First-principles data

Formula; Space group; Functional; Remark; Highest zone-center phonon [cm-1]
CuCrF4; Cmmm; DFT (PBEsol); without LO-TO splitting; 510
Li4PCl; R-3m; DFT (PBEsol); without LO-TO splitting; 480
SnZnSe2; R3m; PET-OMat-S+D3(BJ) (machine-learned potential); without LO-TO splitting; 238
MgZn4SSe4; R3m; PET-OMat-S+D3(BJ) (machine-learned potential); without LO-TO splitting; 341
ordered In0.5Ga0.5Se; R3m; PET-MAD-S 1.6+D3(BJ) (machine-learned potential); without LO-TO splitting; 267
ordered Sc0.5In0.5N; Pmmn; DFT (PBE); without LO-TO splitting; 550
ordered Sc0.6In0.4N; C2/m; DFT (PBEsol); without LO-TO splitting; 579
Ru3Ga4; C2/m; MACE-MPA-0 (machine-learned potential); without LO-TO splitting; 242
CuAl5; P2/m; EAM (force field); without LO-TO splitting; 399
Hf2Zr2C3N; R-3m; PET-MAD-S 1.6 (machine-learned potential); without LO-TO splitting; 648
ordered Cd0.6Zn0.4S0.4Se0.6; Cm; Stillinger-Weber (force field); without LO-TO splitting; 425
ordered PtGe0.5Si0.5; P2_1/m; PET-OMAD-S (machine-learned potential); without LO-TO splitting; 380
HfTi2N3; P-3m1; DFT (PBEsol); without LO-TO splitting; 577
ordered Cd0.25Hg0.5Zn0.25S; Cm; MACE-MPA-0 (machine-learned potential); without LO-TO splitting; 287
InAlS3; R-3; SevenNet-0 (machine-learned potential); without LO-TO splitting; 341
TiPtSiGe; Pmn21; PET-OMAD-S (machine-learned potential); without LO-TO splitting; 357
HfMoN2; P-6m2; MACE-MPA-0 (machine-learned potential); without LO-TO splitting; 437
ordered NiGe0.5Si0.5; Pmc2_1; PET-OMat-S (machine-learned potential); without LO-TO splitting; 363
PdNiZn2; Pmmm; DFT (PBE); without LO-TO splitting; 220
ordered CuGa0.5Al0.5O2; P-3m1; SevenNet-l3i5 (machine-learned potential); without LO-TO splitting; 760
ordered Sb2S0.5SeTe1.5; Cm; PET-MAD-S 1.6+D3(BJ) (machine-learned potential); without LO-TO splitting; 192
CoCu; P-6m2; MEAM (force field); without LO-TO splitting; 230
PbGeAs2; Cm; MACE-MPA-0+D3(BJ) (machine-learned potential); without LO-TO splitting; 244
BiSb3Se2Te4; Cm; DFT (PBE); without LO-TO splitting; 174